Calculations on As1 Cu1 Fe1 O5 (space group C2/c, No. 15) with r2SCAN+U yield a D_calc of 4.95 g/cm^3 and a decomposition energy (negative if stable) of 27 meV/atom. Calculations on O5 Os1 Sr2 (space group C2/c, No. 15) with a study of an altermagnet's splitting in HSE06 (with r2SCAN's k-mesh correction) yield an average altermagnetic splitting ⟨ΔE⟩ from HSE06 of 0.020 eV. With r²SCAN, we obtain for chalcopyrite zinc silicon nitride a D_calc of 4.93 g/cm^3, a decomposition energy (negative if stable) of 7 meV/atom and a cohesive energy of 4.89 eV atom⁻¹. Calculations on NaMnF4 (space group C2/c) with r2SCAN+U+rVV10 yield an E_f of -2.9 eV atom⁻¹.